First-principles data

amorphous In-Ga mixed oxide with a molar In-to-Ga ratio of 1:5, O atom (bonded to 2 In and 2 Ga; 4.00 Å from the defect) at an O vacancy with two H 4.2 and 7.2 Å away (charge +2; as one H on metal and a hydroxyl; the missing O was bonded to 3 Ga; the metals nearest to the vacant site are Ga at 1.9 Å, Ga at 2.2 Å, Ga at 2.3 Å, Ga at 3.0 Å and Ga at 3.0 Å)
functional: LAK on r2SCAN geometries
remark: such values missed their lab check; a learned potential made the glass
¹⁷O NMR quadrupolar coupling parameter C_Q: -2.16 MHz

amorphous Y2Si2O7 network, reaction Si-O + HF → Si-F + H-O of one molecule with one Si-O bond, at one 1.65 Å bond picked for a low product, with the attacked Si bonded to 4 O, and the leaving O to 1 Si and 2 Y at angles of 92° and 122° to the bond
functional: r2SCAN+rVV10
remark: this method missed its lab check on reaction energies; a learned potential made the glass; other bonds change too; the search is unsure in glasses with a metal; the molecule falls apart with no barrier
reaction free energy (25 °C, 1 bar of each gas): -0.96 eV
reaction free energy (400 °C, 1 bar of each gas): -0.38 eV
reaction free energy (900 °C, 1 bar of each gas): 0.37 eV

transition state of the gas-phase ligand exchange Sn(N(CH3)2)4 + Zn(C2H5)2 → Sn(N(CH3)2)3(C2H5) + Zn(N(CH3)2)(C2H5), singlet path
functional: ωB97X-D3(BJ)
Sn···N separation in the bond undergoing cleavage: 2.12 angstrom
Sn-N Mayer bond order (breaking bond): 0.59
Zn···C separation in the bond undergoing cleavage: 2.18 angstrom
Zn-C Mayer bond order (breaking bond): 0.53
d(Sn–C) of the forming bond: 2.66 angstrom
Mayer bond order (MBO) of the Sn–C bond being formed: 0.48

orthorhombic ZrSi (Cmcm, No. 63), N at an interstitial site next to a Zr vacancy defect
functional: PBEsol + defect scattering theory
remark: not checked against measurements
Δρ_0,avg/c in the dilute limit: 71.3 μΩ cm per at.%

gaseous WSCl4, name: tetrachlorosulfidotungsten
functional: G0W0@ωB97X-D3(BJ)//ωB97X-D3(BJ)
remark: not checked against measurements
ionization energy of occupied level 7, counted from the highest, degenerate levels grouped: 13.9 eV
ionization energy of occupied level 8, counted from the highest, degenerate levels grouped: 14.2 eV
ionization energy of occupied level 9, counted from the highest, degenerate levels grouped: 14.6 eV
ionization energy of occupied level 10, counted from the highest, degenerate levels grouped: 14.9 eV
ionization energy of occupied level 11, counted from the highest, degenerate levels grouped: 22.1 eV
ionization energy of occupied level 12, counted from the highest, degenerate levels grouped: 25.0 eV

β-Si3N4 (P6_3/m, No. 176), C on the N site next to antisite Si on the N sublattice, charge +1, spin 1/2, on the N site with 3 Si at a mean 1.73 Å and the N site with 3 Si at a mean 1.73 Å, about C1 symmetry, nucleus: Si with 3 N at 1.70 to 1.72 Å and 1 Si at 2.21 Å, 2.21 Å from the atom with the most spin
functional: DD-PBE0 on HSE06 geometries
remark: this charge is never the stable one; the isotropic part lacks core polarization
isotropic hyperfine interaction with the ²⁹Si nucleus: -29.4 MHz
²⁹Si anisotropic hyperfine parameter b (with A∥ = a + 2b): -5.38 MHz

amorphous In-Zn mixed oxide with a molar In-to-Zn ratio of 2:1, O atom (bonded to 2 In and 1 Zn; 3.26 Å from the defect) at an O vacancy with one H 2.8 Å away (charge -1; as H on metal; the missing O was bonded to 3 In; the metals nearest to the vacant site are In at 1.4 Å, Zn at 2.0 Å, Zn at 2.4 Å, In at 2.5 Å and Zn at 3.2 Å)
functional: r²SCAN
remark: not checked against measurements; a learned potential made the glass; the structure isn't a minimum in HSE06; it may ionize in a larger cell; metals trap two of the electrons, and in HSE06 such forms are almost never as stable as charge +1; without the cell's charged background, about 0.2 eV higher per unit of positive charge; with the core hole its sign may differ
initial-state O 1s core-level binding energy shift relative to the O average in the defect-free film: -0.15 eV
ΔE_B(O 1s, initial state) with respect to the same site in the defect-free cell: -0.09 eV

half-monolayer O on W(110), (2×1) structure with O in threefold-coordinated hollow sites, recoil ejection of W from the surface, kick along the outward normal to the W atom, which has 10 W-W and 2 W-O bonds to the surface and lies 1.14 Å below the highest atom, 1.13 nm² cell at 0 K, one trajectory after a recoil of 14.23 eV
functional: r2SCAN molecular dynamics
restoring force F acting on the recoiling W atom at 139.83 fs: 2.17 eV/Å
restoring force F acting on the recoiling W atom at 184.65 fs: 1.00 eV/Å
restoring force F acting on the recoiling W atom at 244.14 fs: 0.32 eV/Å
restoring force F acting on the recoiling W atom at 313.14 fs: 0.12 eV/Å